Computed values

Calculations on orthorhombic LaTaO4 (-1.5% biaxial strain in the (100) plane) with SG4 yield a strain energy of 4.482 meV/atom and a mean in-plane normal stress in the tension-positive convention of -3.293 GPa.
With PBEsol, we obtain for Zn6S5Te in Cm (+1% uniaxial strain along [010]) a strain energy of 0.563 meV/atom and an axial stress under uniaxial loading (tensile positive) of 0.875 GPa.
Calculations on ZrSe5 in Cmcm (-0.8% uniaxial strain along [001]) with rVV10 yield a strain energy of 0.365 meV/atom and an axial stress under uniaxial loading (tensile positive) of -0.541 GPa.
With PBEsol, we obtain for 2H-ScCuO2 in P6_3/mmc (+2.25% shear strain between [0001] and [11-20]) a strain energy of 0.373 meV/atom and a shear stress σ_s of 0.420 GPa.
Calculations on InAl4P3As2 in Imm2 (-3.6% biaxial strain in the (001) plane, other dimensions held) with GFN1-xTB (tight binding) yield a strain energy of 29.64 meV/atom and a mean in-plane normal stress in the tension-positive convention of -6.468 GPa.
With PBEsol, we obtain for ZnIn2SnO6 in R3 (-2.4% uniaxial strain along [0001]) a strain energy of 3.449 meV/atom and an axial stress under uniaxial loading (tensile positive) of -3.781 GPa.
Calculations on BeZn4S4Te in R3m (-3.6% uniaxial strain along [11-20], other dimensions held) with PET-MAD-S 1.6 (machine-learned potential) yield a strain energy of 9.776 meV/atom and an axial stress under uniaxial loading (tensile positive) of -4.411 GPa.
With SevenNet-0+D3(BJ) (machine-learned potential), we obtain for Rb2CdF2I2 in I4/mmm (-1% biaxial strain in the (001) plane) a strain energy of 1.080 meV/atom and a mean in-plane normal stress in the tension-positive convention of -0.621 GPa.
With r2SCAN, we obtain for Be4CdTe5 in I-4m2 (-1.6% uniaxial strain along [001]) a strain energy of 1.328 meV/atom and an axial stress under uniaxial loading (tensile positive) of -1.054 GPa.
With PET-MAD-S 1.6 (machine-learned potential), we obtain for GaAl2BN4 in I-4 (-3% biaxial strain in the (001) plane, other dimensions held) a strain energy of 29.05 meV/atom and a mean in-plane normal stress in the tension-positive convention of -17.79 GPa.
With MACE-MPA-0 (machine-learned potential), we obtain for HfZrCo2Zn in Imm2 (+1.5% uniaxial strain along [010]) a strain energy of 1.604 meV/atom and an axial stress under uniaxial loading (tensile positive) of 2.147 GPa.
Calculations on Rb2PdH6 in Fm-3m (-0.8% uniaxial strain along [110]) with LDA yield a strain energy of 0.113 meV/atom and an axial stress under uniaxial loading (tensile positive) of -0.168 GPa.
With vdW-DF2, we obtain for LaY2LuO6 in P3m1 (-1.5% biaxial strain in the (0001) plane, other dimensions held) (remark: doubtful: the cell isn't fully relaxed) a strain energy of 7.533 meV/atom and a mean in-plane normal stress in the tension-positive convention of -5.350 GPa.
With SevenNet-l3i5 (machine-learned potential), we obtain for Cs3RbCu2P2 in Pm (-1.2% biaxial strain in the (100) plane) (remark: doubtful: it relaxed to a cell whose proportions differ from the given one's by over 8%) a strain energy of 0.548 meV/atom and a mean in-plane normal stress in the tension-positive convention of -0.226 GPa.
With MACE-MPA-0 (machine-learned potential), we obtain for Hf4RhZn in P4/mmm (+2% biaxial strain in the (001) plane) a strain energy of 6.842 meV/atom and a mean in-plane normal stress in the tension-positive convention of 2.990 GPa.
Calculations on C11b Zr2Pd (+1.5% shear strain between [110] and [001]) with EAM (force field) yield a strain energy of 0.953 meV/atom and a shear stress σ_s of 0.969 GPa.